crystal  symmetry  functional  remark  energy of mixing from Sc5CuS8 and Sc5CuSe8 in the F-43m structure [meV/atom]
rhombohedral Sc$_5$CuSe$_6$S$_2$  R3m  mBEEF  doubtful: it includes the strain energy of another functional's geometry  5.211